DFT results

ωB97X-D3(BJ) run on gas-phase proton-transfer reaction Ti(CH₃)Cl₃ + CH₃OH → Ti(CH₃O)(CH₃)Cl₂ + HCl finished: Ti–Cl bond distance (reacting bond, first reactant) = 2.17 Å, Ti–Cl Mayer bond order in the first reactant (reacting bond) = 1.15, atomic charge of Ti in the first reactant from Hirshfeld population analysis = 0.45 e, length of the reacting H–O bond in the second reactant = 0.96 Å, Mayer bond order of the second reactant's reacting hydrogen–oxygen bond = 0.98
ωB97X-D3(BJ) run on first-order saddle point along the gas-phase abstraction path from Ti(CH₃)Cl₃ + SiCl₃ to Ti(CH₃)Cl₂ + SiCl₄, reaction path with 2S+1 = 2 finished: Ti-Cl distance (breaking bond) = 2.30 Å, bond order (Mayer) of the Ti–Cl bond undergoing cleavage = 0.81, interatomic distance R(Si-Cl) of the incipient bond = 2.53 Å, MBO(Si···Cl) for the bond being formed = 0.43
ωB97X-D3(BJ) run on the transition state of the gas-phase protolysis TiCpCl3 + HBr → TiCpBrCl2 + HCl, singlet path finished: Ti-Cl distance (breaking bond) = 2.48 Å, bond order (Mayer) of the Ti–Cl bond undergoing cleavage = 0.70, H-Br distance (breaking bond) = 1.61 Å, bond order (Mayer) of the H–Br bond undergoing cleavage = 0.55, interatomic distance R(Ti-Br) of the incipient bond = 2.78 Å, MBO(Ti···Br) for the bond being formed = 0.54